Computed values

initially bare Si(100), with buckled dimers (p(2×2)), then modified (added H: 13.5 per nm²), recoil ejection of SiH3 from the surface, kick along the outward normal to the group SiH3 as a whole, which has 1 Si-Si bond to the surface and whose Si lies 0.90 Å below the highest atom, 1.18 nm² cell at 0 K, one trajectory after a recoil of 3.858 eV / r2SCAN molecular dynamics / Δz(SiH<sub>3</sub>, t = 10.62 fs): 0.50 Å / Δz(SiH<sub>3</sub>, t = 23.44 fs): 1.02 Å / Δz(SiH<sub>3</sub>, t = 38.84 fs): 1.51 Å / Δz(SiH<sub>3</sub>, t = 63.04 fs): 2.04 Å / Δz(SiH<sub>3</sub>, t = 96.04 fs): 2.52 Å